r2SCAN predicts that Zr4IrGa in No. 97 (remark: the crystal is unstable) has an exothermicity of the H2 uptake reaction of 2.45 eV per molecule.
PBEsol predicts that the (10-12) facet of Zr5Sn3 in No. 193 has a work function of 4.07 eV.
r2SCAN predicts that the (20-21) surface of Ti3Si in P63/mmc has a surface energy of 2.00 J/m².
PBEsol+DMFT at 600 K with a fixed double counting, paramagnetic gives ZrTiB4 in P6/mmm a paramagnetic DMFT band gap of 0.0 eV, a DMFT mass renormalization of 1.07, a γ per formula unit (DMFT) of 1.7 mJ/(mol K²), a largest DMFT instantaneous local moment m_inst along the spin quantisation axis of 1.55 Bohr magnetons and a largest screened local moment along one axis from paramagnetic DMFT of 0.00 Bohr magnetons.
r2SCAN predicts that the (10-14) surface of Zr2NiAl3 in R-3m has a surface energy of 2.04 J/m².
r²SCAN+U predicts that Ti2VO4 in C2/c has a largest atomic magnetic moment of 2.12 Bohr magnetons and a spontaneous magnetization of 0.00 T.
r²SCAN+rVV10 gives Ga8Bi7Sb in F-43m a crystal density of 7.15 g cm⁻³, an energy above the convex hull of competing phases of 7 meV/atom, a cohesive energy per atom of 2.82 eV per atom and a N(EF) of 0.03 per eV per atom.
r2SCAN gives the (111) facet of ErNiGeSi2 in No. 65 (spin-paired calculation) a surface energy of 1.39 J/m².